First-principles data

Task: estimate the hybrid DFT (HSE06) result for Li3Au3HF5 in Cm, no. 8 (remark: doubtful: the cell and its end members may not have kept one structure).
Answer: ΔE_mix vs. R-3m LiAuH2 and R-3m LiAuF2 -52.32 meV/atom